Calculated properties

Crystal	Case	Theory	Remark	Shift in Nb 3d core-electron binding energy (CEBE) on going from NbF5 gas (vacuum-level zero) to the solid (Fermi-level zero) [eV]
monoclinic HfO2(001) between Ti3AlC(001) electrodes	added Nb atom (bonded to 4 O at 1.92 to 2.69 Å and 1 Al at 2.65 Å; 2.2 Å into the monoclinic HfO2(001) from the electrode's outer plane) at Nb on Hf's site (2.2 Å into the monoclinic HfO2(001) from the electrode's outer plane) in a stack	LAK ΔSCF on r²SCAN geometries	atoms' shifts narrowly missed their lab check; one small model of the interface; the stack's own moments are left out; a final state screened by an electron from the metal, up to 1 eV under the poorly screened one; the oxide's binding energies are probably too high	-13.07